Computed values

Task: estimate the r2SCAN on r2SCAN+rVV10 geometries result for a C atom (in C5O5W; bonded to O and W; one of 5 alike) of reacted W(CO)6 (split into C5O5W (on Si) and CO (on Si)) on unpassivated silicon (100) in the p(2×2) tilted-dimer structure (coverage 0.85 per nm²) (remark: other products may be lower; less sure, as electrons probably drifted into a level that the hole pulls down).
Answer: Bader charge of C (with the core hole, counting its charge) 0.26 e and adsorbate's gain of Bader electrons with the core hole (which overstates the charge transfer) 0.34

Task: estimate the r2SCAN on r2SCAN+rVV10 geometries result for a C atom (in C10H23MoN3; bonded to N and 3 C; one of 2 alike) of the adsorbed product of the step O-Mo(NtBu)2(NMe2)* + O → O-Mo(NtBu)2(NMeCH2)* + OH (earlier: Mo(NtBu)2(NMe2)2 binds at O-H and loses NMe2 as HNMe2) on α-cristobalite SiO2(101) with 4.9 single silanols per nm² (coverage 0.61 per nm²) (remark: the product may have lower forms).
Answer: Bader charge of C (ground state) 0.42 e, Bader charge of C (with the core hole, counting its charge) -0.68 e, adsorbate's gain of Bader electrons with the core hole (which overstates the charge transfer) 0.10 and range of the initial-state C 1s shifts over the like atoms (highest less lowest) 0.12 eV

Task: estimate the r2SCAN on r2SCAN+rVV10 geometries result for a C atom (bonded to 3 H and C) of gaseous ethylamine (EtNH2) (isolated molecule).
Answer: Bader charge of C (ground state) 0.01 e and Bader charge of C (with the core hole, counting its charge) -1.09 e

Task: estimate the r2SCAN on r2SCAN+rVV10 geometries result for a C atom (in C8H13Pt; bonded to 3 C) of the adsorbed product of the step Pt(MeCp)Me3 → Pt(MeCp)Me2* + Me* on bare Ir(111) surface (coverage 0.98 per nm²) (remark: the product may have lower forms).
Answer: Bader charge of C (ground state) -0.07 e, Bader charge of C (with the core hole, counting its charge) -1.19 e and adsorbate's gain of Bader electrons with the core hole (which overstates the charge transfer) 0.92

Q: What does r2SCAN on r2SCAN+rVV10 geometries give for a C atom (in C10H31N5Ta; bonded to 3 H and N; one of 10 alike) of reacted Ta(NMe2)5 (turned into C10H31N5Ta (with H from the slab, on O)) on amorphous Al2O3 surface at a coverage of 7.2 OH per nm² (coverage 0.45 per nm²) (remark: one small patch, and a learned potential made the glass; the surface is metastable, as it has a lower form; other products may be lower)?
A: The Bader charge of C (ground state) is 0.32 e, the Bader charge of C (with the core hole, counting its charge) is -0.72 e, the adsorbate's gain of Bader electrons with the core hole (which overstates the charge transfer) is 0.07 and the range of the initial-state C 1s shifts over the like atoms (highest less lowest) is 0.54 eV.

Task: estimate the r2SCAN on r2SCAN+rVV10 geometries result for a C atom (in C5H7O2; bonded to O and 2 C; one of 2 alike) of reacted acetylacetone (enol) (split into C5H7O2 (on Hf) and H (on O)) on hydroxylated m-HfO2(-111) slab with 2.3 singly coordinated and 2.3 bridge-bonded OH groups per nm² of surface (coverage 0.76 per nm²) (remark: other products may be lower; less sure, as electrons probably drifted into a level that the hole pulls down).
Answer: Bader charge of C (with the core hole, counting its charge) -0.37 e and adsorbate's gain of Bader electrons with the core hole (which overstates the charge transfer) 0.20

Q: What does r2SCAN give for C at an interstitial site (C_{i}) in Ru in P63/mmc (96-site supercell)?
A: The Bader charge of C is -0.84 e, the shortest C-Ru distance is 2.00 Å, the coordination number of C is 6, the relaxation volume is 8.0 Å³, the lowest principal value of the elastic dipole tensor is 16.3 eV and the middle principal value of the elastic dipole tensor is 16.3 eV.

Task: estimate the r2SCAN result for the vacancy–C complex (V_{O}–C_{O}) in beta-Ga2O3 (charge +2, on the O site with 4 Ga at 1.87 to 2.08 Å and the O site with 3 Ga at 1.84 to 1.94 Å, atom: C with 1 O at 1.57 Å and 3 Ga at 1.94 to 2.00 Å, part of the defect).
Answer: Bader charge of C (ground state) -0.73 e

Q: What does r2SCAN on r2SCAN+rVV10 geometries give for a C atom (bonded to 2 O and C) of intact adsorbed acetic acid on bare Si0.5Ge0.5(100) slab with surface dimers buckled in a p(2 × 2) pattern (coverage 0.82 per nm²) (remark: one random arrangement of the alloy; less sure, as electrons probably drifted into a level that the hole pulls down)?
A: The Bader charge of C (with the core hole, counting its charge) is 0.35 e and the adsorbate's gain of Bader electrons with the core hole (which overstates the charge transfer) is 0.82.

Task: estimate the r2SCAN on r2SCAN+rVV10 geometries result for a C atom (bonded to 3 F and C; one of 2 alike) of gaseous hexafluoroethane (C2F6) (isolated molecule).
Answer: Bader charge of C (ground state) 1.96 e and Bader charge of C (with the core hole, counting its charge) 0.96 e

Task: estimate the r2SCAN on r2SCAN+rVV10 geometries result for a C atom (in C3H9Pt; bonded to 3 H and Pt, and to Ti of the surface; one of 2 alike) of reacted Pt(MeCp)Me3 (split into C3H9Pt (on Si and Ti) and C6H7 (on Ti)) on bare C54-TiSi2(001) (coverage 0.64 per nm²) (remark: the thin slab distorts; the surface is metastable, as it has a lower form; other products may be lower).
Answer: Bader charge of C (ground state) -0.34 e, Bader charge of C (with the core hole, counting its charge) -1.13 e, adsorbate's gain of Bader electrons with the core hole (which overstates the charge transfer) 0.60 and range of the initial-state C 1s shifts over the like atoms (highest less lowest) 0.17 eV

Task: estimate the r2SCAN on r2SCAN+rVV10 geometries result for a C atom (in C2H3O; bonded to O and C, and to N of the surface) of reacted acetic acid (split into C2H3O (on N and Si) and OH (on Si)) on clean (0001) surface of β-Si3N4 (coverage 0.67 per nm²) (remark: the surface is metastable, as it has a lower form; other products may be lower).
Answer: Bader charge of C (ground state) 1.36 e

Q: What does r2SCAN on r2SCAN+rVV10 geometries give for a C atom (bonded to 3 H and Si; one of 2 alike) of intact adsorbed SiMe2(NMe2)2 on bare Cu(111) surface (coverage 1.14 per nm²)?
A: The Bader charge of C (ground state) is -0.80 e and the range of the initial-state C 1s shifts over the like atoms (highest less lowest) is 0.18 eV.

Q: What does r2SCAN give for carbon interstitial at a coherent twin boundary (CTB) lying on (111) in Pt in Fm-3m?
A: The Bader charge of C (on the lowest site in the fault) is -0.26 e, the distance from C to its nearest atom (on the lowest site in the fault) is 1.918 Å, the Bader charge of C (far from the fault) is -0.25 e, the distance from C to its nearest atom (far from the fault) is 1.913 Å and the relaxation volume (far from the fault) is 11.2 Å³.

Task: estimate the r2SCAN on r2SCAN+rVV10 geometries result for a C atom (in C9H24HfN3; bonded to 2 H, N and C; one of 3 alike) of the adsorbed product of the step Hf(NEtMe)4 → Hf(NEtMe)3* + NEtMe* on pristine wurtzite ZnO(10-10) (coverage 0.75 per nm²) (remark: the product may have lower forms).
Answer: Bader charge of C (ground state) 0.34 e, Bader charge of C (with the core hole, counting its charge) -0.78 e, adsorbate's gain of Bader electrons with the core hole (which overstates the charge transfer) 0.19 and range of the initial-state C 1s shifts over the like atoms (highest less lowest) 0.17 eV

Q: What does r2SCAN on r2SCAN+rVV10 geometries give for a C atom (in C5H9N2, which has no bond to the surface; bonded to H, C and N; one of 2 alike) of reacted 1,3-dimethylimidazol-2-ylidene (turned into C5H9N2 (with H from the slab, with no bond to the surface)) on fully oxygen-covered TiN(111), with the O adatoms extending the N sublattice and a third of them carrying H (coverage 1.08 per nm²) (remark: an idealized termination; other products may be lower)?
A: The Bader charge of C (ground state) is 0.37 e.

Task: estimate the r2SCAN on r2SCAN+rVV10 geometries result for a C atom (bonded to H and 2 C; one of 3 alike) of intact adsorbed pyridine on unpassivated germanium (100) in the p(2×2) tilted-dimer structure (coverage 0.78 per nm²) (remark: less sure, as electrons probably drifted into a level that the hole pulls down).
Answer: Bader charge of C (with the core hole, counting its charge) -1.23 e and adsorbate's gain of Bader electrons with the core hole (which overstates the charge transfer) 0.44

Q: What does r2SCAN on r2SCAN+rVV10 geometries give for a C atom (in CH3In; bonded to 3 H and In) of reacted InMe3 (split into CH3In (on Al and Ru) and 2 × CH3 (on Al and Ru)) on bare RuAl(110) (coverage 1.00 per nm²) (remark: other products may be lower; a charge-transfer final state, so the main line may lie higher)?
A: The Bader charge of C (with the core hole, counting its charge) is -1.18 e and the adsorbate's gain of Bader electrons with the core hole (which overstates the charge transfer) is 0.87.

Q: What does r2SCAN on r2SCAN+rVV10 geometries give for a C atom (bonded to H, 2 C and Pt) of intact adsorbed Pt(MeCp)Me3 on clean (010) face of orthorhombic NiSi (Pnma, shortest axis b) (coverage 0.89 per nm²) (remark: the thin slab distorts; the surface is metastable, as it has a lower form; partly dissociated, with a bond stretched by over 18%; at best metastable, as a reacted form is lower)?
A: The Bader charge of C (ground state) is -0.27 e, the Bader charge of C (with the core hole, counting its charge) is -1.23 e and the adsorbate's gain of Bader electrons with the core hole (which overstates the charge transfer) is 0.69.

Task: estimate the r2SCAN on r2SCAN+rVV10 geometries result for a C atom (bonded to H and 2 O, and to O of the surface) of intact adsorbed HCOOH on clean monoclinic ZrO2(-111) slab (coverage 0.75 per nm²) (remark: at best metastable, as a reacted form is lower).
Answer: Bader charge of C (ground state) 1.61 e, Bader charge of C (with the core hole, counting its charge) 0.45 e and adsorbate's gain of Bader electrons with the core hole (which overstates the charge transfer) 0.72

Q: What does r2SCAN on r2SCAN+rVV10 geometries give for a C atom (in C5H4; bonded to 2 C, and to 2 Mo of the surface) of the adsorbed product of the step C5H5* → C5H4* + H* (earlier: Cp is adsorbed alone) on bare Mo(110) surface (coverage 0.89 per nm²) (remark: the product may have lower forms)?
A: The Bader charge of C (ground state) is -0.34 e, the Bader charge of C (with the core hole, counting its charge) is -1.18 e and the adsorbate's gain of Bader electrons with the core hole (which overstates the charge transfer) is 0.85.

Q: What does r2SCAN on r2SCAN+rVV10 geometries give for a C atom (bonded to H, 2 N and Y; one of 3 alike) of gaseous tris(N,N'-diisopropylformamidinato)yttrium (Y(iPr-fmd)3) (isolated molecule)?
A: The Bader charge of C (ground state) is 1.24 e and the Bader charge of C (with the core hole, counting its charge) is -0.20 e.

Q: What does r2SCAN on r2SCAN+rVV10 geometries give for a C atom (bonded to 3 H and C; one of 2 alike) of gaseous isopropoxodimethylindium (InMe2(OiPr)) (isolated molecule)?
A: The Bader charge of C (ground state) is 0.05 e, the Bader charge of C (with the core hole, counting its charge) is -1.10 e and the range of the initial-state C 1s shifts over the like atoms (highest less lowest) is 0.21 eV.

Q: What does r2SCAN on r2SCAN+rVV10 geometries give for a C atom (in C3H9Si; bonded to 3 H and Si; one of 3 alike) of the adsorbed product of the step SiMe3(NMe2) → SiMe3* + NMe2* on bare GaAs(110) (coverage 0.74 per nm²) (remark: the product may have lower forms)?
A: The Bader charge of C (ground state) is -0.79 e, the Bader charge of C (with the core hole, counting its charge) is -1.40 e, the adsorbate's gain of Bader electrons with the core hole (which overstates the charge transfer) is 0.31 and the range of the initial-state C 1s shifts over the like atoms (highest less lowest) is 0.16 eV.